First-principles data

1. cinnabar HgTe: HSE06 theoretical E_gap 0.96 eV [measured: HgTe (zincblende, F-43m): band gap = 0.0 eV (298 K, zero-gap, direct)]
2. NdSb(100) on ZnO(101̄0): r²SCAN+rVV10 shortest film–substrate distance 2.35 angstrom, interfacial dipole energy -0.570 eV
3. δ-NbN(100) on Ti₂Se(100): r²SCAN+rVV10 work of separation 2.42 J/m², shortest film–substrate distance 1.95 angstrom, Φ(NbN) − Φ(Ti₂Se) -0.851 eV
4. P₂O₅(100) on cubic SrZrO₃(110): r²SCAN+rVV10 work of separation 1.38 J/m², shortest film–substrate distance 1.50 angstrom, interfacial dipole energy 1.53 eV
5. Rb₂K₂Ge₉ (rubidium potassium germanide) (I4mm, tetragonal): r²SCANh V/N 32.0 Å3/atom
6. film of IrO₂(110) on BeS(110): r²SCAN+rVV10 with HSE06 band edges (remark: this method failed a lab check: a barrier's change between two metals on one substrate) n-type Schottky barrier 1.89 eV, p-type Schottky barrier 2.18 eV
7. ZrNbAl₆ intermetallic (P4/mmm, tetragonal): r²SCAN V/N 16.6 Å3/atom
8. AlF₃(101̄1) on LaBO₃(100): r²SCAN+rVV10 work of separation 1.86 J/m², shortest film–substrate distance 1.87 angstrom, interfacial dipole energy 3.85 eV
9. LiF(100) deposited on SrTiN₂(001): r²SCAN+rVV10 with HSE06 band edges valence band offset E_v(LiF) − E_v(SrTiN₂) -5.72 eV, conduction band offset E_c(LiF) − E_c(SrTiN₂) 4.22 eV
10. Rh(100) on MgO(100): r²SCAN+rVV10 shortest film–substrate distance 2.26 angstrom, interfacial dipole energy 1.85 eV
11. amorphous Al0.8Hf0.2O1.6 on 4H-SiC: r²SCAN with hybrid band edges (remark: a learned potential made the glass; this method failed a lab check: barrier for electrons) CBO (barrier for electrons) 1.22 eV
12. LaZn(100) on SrSnO₃(101), coincidence cell 2: r²SCAN+rVV10 shortest film–substrate distance 2.01 angstrom, interfacial dipole energy 0.513 eV
13. SiO₂(001) [P4₁2₁2] deposited on Zn₃Mo₂O₉(102̄): r²SCAN+rVV10 with HSE06 band edges valence band offset E_v(SiO₂) − E_v(Zn₃Mo₂O₉) -0.992 eV, conduction band offset E_c(SiO₂) − E_c(Zn₃Mo₂O₉) 2.16 eV
14. Au(100) on CsPbCl₃(100): r²SCAN+rVV10 (remark: this method failed a lab check: work of separation) work of separation 0.587 J/m²
15. In0.375Ga0.625As0.375Sb0.625/In0.5Al0.5As0.5625Sb0.4375 on GaSb(001): HSE06+SOC conduction band offset E_c(In₀.₅Al₀.₅As₀.₅₆₂₅Sb₀.₄₃₇₅) − E_c(In₀.₃₇₅Ga₀.₆₂₅As₀.₃₇₅Sb₀.₆₂₅) 0.367 eV, valence band offset E_v(In₀.₃₇₅Ga₀.₆₂₅As₀.₃₇₅Sb₀.₆₂₅) − E_v(In₀.₅Al₀.₅As₀.₅₆₂₅Sb₀.₄₃₇₅) 0.339 eV, theoretical band gap E_g of In₀.₃₇₅Ga₀.₆₂₅As₀.₃₇₅Sb₀.₆₂₅ 0.284 eV, theoretical band gap E_g of In₀.₅Al₀.₅As₀.₅₆₂₅Sb₀.₄₃₇₅ 0.990 eV
16. PtCoO₂(0001) on Si(111): r²SCAN+rVV10 (remark: this method failed a lab check: work of separation) work of separation 4.94 J/m²